First-principles data

PET-OMAD-S (machine-learned potential) run on chalcopyrite CdGeAs2 (space group I-42d), Ga substituting for Cd, 1 in 8 finished: substitution energy E_sub = -0.08 eV
r2SCAN+D3(BJ)-ATM run on Lu2Te3 (space group R-3), Zr_{Lu} defect (site 2 of 3), 1 out of 12 finished: substitution energy E_sub = 1.68 eV
r2SCAN+SOC run on Sr2Pt6BSb (space group R-3m), Al substituting for B, 1 in 4 (remark: doubtful: it includes the strain energy of another functional's geometry) finished: substitution energy E_sub = 0.60 eV
DFT (r2SCAN) run on ordered K0.6Na0.4I (space group Immm), Te_{I} defect (next to 4 K and 2 Na), 1 out of 15 finished: substitution energy E_sub = 2.56 eV
vdW-DF-cx run on Bi4Sb2S2Te7 (space group P1), Sn substituting for Bi (site 3 of 4), 1 in 8 (remark: doubtful: it includes the strain energy of another functional's geometry) finished: substitution energy E_sub = 0.13 eV
DFT (r2SCAN) run on Zr6CuGa2 (space group P31m), Sn_{Ga} defect, 1 out of 12 finished: substitution energy E_sub = -0.17 eV
hybrid DFT (HSE06) run on Ga4Al3N7 (space group Cm), B_{Ga} defect (site 4 of 4), 1 out of 8 (remark: doubtful: it includes the strain energy of another functional's geometry) finished: substitution energy E_sub = 0.36 eV
N12 run on triclinic CuWO4, Bi_{W} defect, 1 out of 4 (remark: not the ground state; doubtful: it includes the strain energy of another functional's geometry) finished: substitution energy E_sub = 6.60 eV
hybrid DFT (HSE06) run on Sc3SiTe2 (space group C2/m), Ge_{Si} defect, 1 out of 6 finished: substitution energy E_sub = -0.31 eV
PET-OMAD-S (machine-learned potential) run on Ta2NbW4 (space group Cm), V substituting for Ta (8-fold site), 1 in 8 finished: substitution energy E_sub = 0.04 eV
MACE-MPA-0 (machine-learned potential) run on CrPd3Au2 (space group C2/m), W_{Cr} defect, 1 out of 6 (remark: not the ground state) finished: substitution energy E_sub = -0.06 eV
PET-MAD-S 1.6 (machine-learned potential) run on Ga7Te10 (space group R32), I_{Te} defect (site 1 of 5), 1 out of 20 finished: substitution energy E_sub = 0.10 eV